{"formula": "Si (Fd-3m) with Cd on 3.12% of the Si sites (1.5×10²¹ cm⁻³)", "case": "periodic array of neutral dopants, at the undoped r2SCAN lattice, no spin-orbit coupling", "xc": "DFT-r2SCAN", "remark": "not checked against measurements; its carriers are neither clearly free nor bound", "doping-induced conduction band edge shift (aligned at the host cores) [eV]": 0.170, "spectral weight P_Km(k) of the conduction band edge state [%]": 94, "cadmium character of the conduction band edge [%]": 3.3}
{"formula": "isolated Ni_ad on Cu(100) (biaxial tension, ε = 1.5%)", "xc": "transition-state theory on r2SCAN+rVV10", "remark": "not checked against measurements", "single-path hopping rate in the most favourable direction at 25 °C [s⁻¹]": 2.9, "single-path hopping rate in the most favourable direction at 100 °C [s⁻¹]": 770, "single-path hopping rate in the most favourable direction at 250 °C [s⁻¹]": 450000, "single-path hopping rate in the most favourable direction at 400 °C [s⁻¹]": 1.6e+07}